{"compound": "OsLiF6", "space_group": "R-3", "system": "(10-10) face, 4.6 Å film", "method": "HSE06", "electron affinity (EA) [eV]": 6.2}
{"compound": "ordered Mg0.25Cd0.25Zn0.5Se", "space_group": "Cm", "system": "(010) face, 8.2 Å film", "method": "HSE06", "electron affinity (EA) [eV]": 3.6}